Calculated properties

Formula	System	Theory	Remark	Result
a-SiO2 with an areal fluorine density of 4.1×10¹⁴ cm⁻²	etch step (*O)2SiF2 + Cl(g) → (*O)SiClF2 + *O• (Cl• breaking the Si-O back bond, from the Si side), 1.45 nm² cell, Si site starting with 1.56 and 1.58 Å bonds to F and 1.60 and 1.61 Å bonds to O	transition-state theory on r2SCAN+rVV10	this method missed its lab check on barriers; a lower path may exist; one patch of a glass that a learned potential made; one site of one small amorphous model; semilocal DFT tends to lower or remove radicals' barriers; the surface is metastable, as it has a lower form; without the halogen atom's spin-orbit coupling	base-10 logarithm of the forward rate per unoccupied site in s⁻¹, from the gas at 1 Torr, 25 °C -18.8; base-10 logarithm of the forward rate per unoccupied site in s⁻¹, from the gas at 1 Torr, 250 °C -8.8; base-10 logarithm of the forward rate per unoccupied site in s⁻¹, from the gas at 1 Torr, 600 °C -3.4
β-Si3N4 (0001) surface with NH2 and NH densities of 6.0 and 6.0 nm⁻², respectively	reaction N-SiHCl2* + NH2 → N-SiHCl(NH2)* + Cl (ligand's substitution by a radical; following N-H* + SiHCl3 → N-SiHCl2* + HCl; the grafted Si is bonded to one NH of the surface), 1.50 nm² supercell	transition-state theory on HSE06-D3(BJ)//r2SCAN+rVV10 with a ωB97M-V cluster correction	not checked against measurements; a barrierless path may exist; a higher saddle may lie on the way; a lower path may exist; the products lie above the transition state	log10 of the rate in s⁻¹ per unoccupied site for gas-phase reactant at 1 Torr crossing the barrier at 100 °C -2.2; log10 of the rate in s⁻¹ per unoccupied site for gas-phase reactant at 1 Torr crossing the barrier at 200 °C -1.3; log10 of the rate in s⁻¹ per unoccupied site for gas-phase reactant at 1 Torr crossing the barrier at 300 °C -0.6; log10 of the rate in s⁻¹ per unoccupied site for gas-phase reactant at 1 Torr crossing the barrier at 400 °C -0.2
H-terminated Ge(110) (one H per surface Ge atom)	etch step (*Ge)(*GeH)2GeF + HF(g) → (*GeH)2GeF2 + *GeH (HF breaking the Ge-Ge back bond), cell area 1.36 nm²	transition-state theory on HSE06-D3(BJ)//r2SCAN+rVV10 with a ωB97M-V cluster correction	r2SCAN+rVV10 missed its lab check on barriers	log10 of the forward rate per vacant site (s⁻¹) from the gas at a reactant partial pressure of 1 Torr and 25 °C -23.0; log10 of the forward rate per vacant site (s⁻¹) from the gas at a reactant partial pressure of 1 Torr and 250 °C -11.7; log10 of the forward rate per vacant site (s⁻¹) from the gas at a reactant partial pressure of 1 Torr and 600 °C -5.7; log₁₀ of the surface reaction rate constant k (s⁻¹) from the adsorbed state at 25 °C -19.1; log₁₀ of the surface reaction rate constant k (s⁻¹) from the adsorbed state at 250 °C -5.5; log₁₀ of the surface reaction rate constant k (s⁻¹) from the adsorbed state at 600 °C 1.8